DFT results

Crystal; Symmetry; Method; Result
Ta8Ni3Pt; I4122; DFT-PBEsol; E_form -0.30 eV/atom
orthorhombic MnPtFe4; Cmmm; hybrid DFT (HSE06); mean atomic volume 13.6 Å³ per atom